DFT results

Task: estimate the PBEsol ΔSCF on r²SCAN+rVV10 geometries result for a surface Hf atom (bonded to 5 O, and to O of the adsorbate; 1.4 Å below the adsorbate-free surface's top heavy atom) beside reacted W(CO)6 (turned into C6H2NO6W (with NH2 from the slab, on Hf)) on aminated m-HfO2(001) with 3.8 bridging NH2/nm² and 3.8 bridging OH/nm² (at a coverage of 0.95/nm²) (remark: its lab check passed, but had no case like this; the surface is metastable, as it has a lower form; its calibration, in a metal, may not carry over; other products may be lower; less sure for a transition metal in a compound).
Answer: Hf 4f7/2 BE (vs. E_vac of the adsorbate-free surface, one-point calibration to experiment) 20.36 eV